Calculated properties

crystal, space group, system, method, remark, result
Mg2Ti3N2, "P63/mmc, no. 194", -, r²SCAN, -, volume 14.0 Å³/atom
Pd3Se, Cmcm, (001) surface, r²SCAN, "on (001), next to Pd", energy of CH4's fragments side by side in r2SCAN 0.56 eV